Calculated properties

Compound	Symmetry	System	Method	Largest phase-matched effective d at 1064 nm [pm/V]	Phase-matched d²/n³ at 1064 nm [pm²/V²]	Powder's d at 1064 nm [pm/V]	Largest d for like polarisations at 1064 nm [pm/V]
CsIO3	R3m, no. 160	wavelength: 1064	at 1064 nm, r2SCAN carried to HSE06's gap by Miller's rule	5.45	4.91	6.07	8.19
SrB2O3F2	P6_3cm, no. 185	wavelength: 1064	at 1064 nm, r2SCAN carried to HSE06's gap by Miller's rule	0.20	0.01	0.58	1.43